C15H16O2 in P21 by r2SCAN+rVV10 => energy above the convex hull 179 meV/atom, cohesive energy 4.94 eV per atom, mass density 1.46 g/cc
Ti5CoAs2 in I4/mcm, no. 140 by DFT (r2SCAN) => J_s 0.17 T, spin polarization of the density of states at the Fermi level 7 %
Sc4Ga3Sn in Imm2, no. 44 by DFT (r2SCAN) => shortest Ga–Ga bond length 2.59 Å, d_NN(Ga–Sn) 2.72 Å, d_NN(Sc–Ga) 2.79 Å
Zr5Ge2Te2 in Cmce, no. 64 by DFT (r2SCAN) => occupation n_5s per Te atom 1.6, occupied Te 5s band center relative to the Fermi level -12.83 eV, occupation n_5p per Te atom 4.3, occupied Te 5p band center relative to the Fermi level -4.62 eV